rev-vdW-DF2 predicts that adsorbed Si atom on Mo(111) has a shortest Si–Mo bond length between adsorbate and surface of 2.50 Å.